Task: estimate the GGA-PBEsol result for Cu3Au-type TiZn3.
Answer: lowest ω_opt(Γ) (< 0 if imaginary) 141.8 1/cm